When the model's only Ti atom bonded to five N in the electrode in a stack of MIM structure with a monoclinic HfO$_2$(010) dielectric and TiN(001) electrodes is calculated with PBEsol on r²SCAN geometries (remark: atoms' shifts narrowly missed their lab check; one small model of the interface; the stack has a lower, rebuilt form), the frozen-orbital (initial-state) Ti 2p binding-energy shift w.r.t. the average in the interior of the electrode is -0.10 eV.